DFT results

We ran WC on the neutral Vac_{Si} defect (site 1 of 2) in tetragonal ZrHfSi₂O₈ (I-4m2, no. 119) (36-atom supercell) and found that its total spin magnetic moment of the cell is 4 μB and its maximum local spin moment is 0.807 μB.
When the Cd_{Al} defect in trigonal indium aluminum nitride (In₂AlN₃) (P3m1, no. 156) (site fraction 1/4) is calculated with r2SCAN (remark: doubtful: the moment doesn't fit the electron count, so bands are partly filled on this k-mesh), the total spin magnetic moment of the cell is 0.802 μB and the maximum local spin moment is 0.147 μB.